With r2SCAN+SOC, we obtain for an Au substitutional on Pt (AuPt) (site 1 of 5) in Zn₃Pt₁₂Nb [P4/mmm] (1 in 24) a near-Fermi-level density of states (DOS, window half-width ≈ 0.4 eV) of 0.624 states/eV per atom.

With PBEsol+U, we obtain for the CoAuNa₂O₄(0 1 0) surface [Amm2] (3.6 Å film) (remark: not the ground state) a magnetic moment per atom of 0.2 Bohr magnetons per atom.